DFT results

A neutral N vacancy in Mn7InN2 in P4/mmm was studied in r2SCAN, where its change of the net moment by a vacancy equals 1.32 μB.
Within r2SCAN, CaLaN4 in C2 is found to have a net moment of 0.0 μB/atom.
Within r2SCAN, the (113) face of Pd₁₂InBi₃ in P4/mmm is found to have a surface energy of 1.1 J/m2.
Within r2SCAN, Zr₁₅MnSi₁₆ in C2 is found to have a density of 5.56 g/cm³, an energy above competing phases of 33 meV/atom, a cohesive energy of 6.00 eV/atom and a states at Fermi level of 0.25 per eV per atom.
CaV₄O₆ in P2₁/m was studied in r2SCAN+U, where its volume equals 10 Å³/atom.
Within r2SCAN with spin-orbit coupling, by independent particles and with the shift to HSE06's gap, Ag₂BeSnTe₄ in I4̄ (gap: HSE06, wavelength: 589, thickness: 500) is found to have a spread of the onset of absorption between polarisations with spin-orbit coupling of 0.04 eV, an absorption coefficient at 589 nm with spin-orbit coupling of 34.86 per μm, a limiting solar efficiency of a film 500 nm thick with spin-orbit coupling of 25.7 % and an electronic permittivity by independent particles with spin-orbit coupling of 10.11.
The (012) face of CaLaAuSi₃ in Fmmm was studied in r2SCAN, where its work function equals 3.6 eV.
Within r2SCAN+rVV10, Sn3SbTe6 in P21/m is found to have a bulk modulus of 30 GPa.
The (101) face of Hf₃Zr₂N₄ in C2/m was studied in r2SCAN, where its surface energy equals 1.6 J/m2.
Within r2SCAN, TaV2C in P4/nmm is found to have a largest atomic moment of 0.74 μB, a magnetisation of 0.00 T, a size of the spin polarisation at Fermi level of 0.00 % and a lead of parallel spins over the best other order of -17 meV per magnetic atom.
Within r2SCAN, UCo₂ in Fd3̄m is found to have a net moment of 0.3 μB/atom.
Within derived from r2SCAN, and from the RPA on the lowest face (on RPBE's orbitals, with r2SCAN's relaxation), Sc₂SiTe in R3̄m is found to have a Griffith toughness by the RPA of 0.42 MPa √m.